DFT results

α-quartz SiO2 (P3221), Zr on Si's site next to interstitial O, charge +2, spin 1, about C1 symmetry, nucleus: O with 2 Si at 1.61 to 1.62 Å, 2.57 Å from the atom with the most spin
functional: HSE06
isotropic ¹⁷O hyperfine coupling a: -1.39 MHz
axial ¹⁷O hyperfine coupling b (A∥ = a + 2b): -1.39 MHz
quadrupole coupling eQVzz/h of ¹⁷O: -5.43 MHz
field-gradient asymmetry η: 0.12
net spin on the atom (in its Voronoi cell): 0.011 electrons
net p spin on the atom (in its PAW sphere): 0.010 electrons

corundum (Al₂O₃), indium substituting for aluminum, charge +1, spin 1/2, about C1 symmetry, nucleus: O with 3 Al at 1.86 to 2.06 Å and 1 In at 2.37 Å, with the most spin
functional: r2SCAN on HSE06 geometries
remark: in a test radical the isotropic part was over 25% off the all-electron value
isotropic ¹⁷O hyperfine coupling a: -62.6 MHz
axial ¹⁷O hyperfine coupling b (A∥ = a + 2b): -69.7 MHz

m-HfO₂, tantalum substituting for hafnium, charge -1, spin 1, about C1 symmetry, nucleus: O with 2 Hf at 2.00 to 2.07 Å and 1 Ta at 2.11 Å, 2.11 Å from the atom with the most spin
functional: r2SCAN on HSE06 geometries
remark: in a test radical the isotropic part was over 25% off the all-electron value
isotropic ¹⁷O hyperfine coupling a: -0.76 MHz
axial ¹⁷O hyperfine coupling b (A∥ = a + 2b): -1.59 MHz

ZnGaInO₄ (P2/m, monoclinic), technetium substituting for gallium, Ga and Zn ordered in rows, charge +2, spin 1, about Cs symmetry, nucleus: O with 1 Tc at 1.83 Å, 1 Ga at 2.01 Å and 1 Zn at 2.11 Å, 1.83 Å from the atom with the most spin, mean of 2 alike
functional: r2SCAN on HSE06 geometries
remark: in a test radical the isotropic part was over 25% off the all-electron value
isotropic ¹⁷O hyperfine coupling a: -7.65 MHz
axial ¹⁷O hyperfine coupling b (A∥ = a + 2b): -9.90 MHz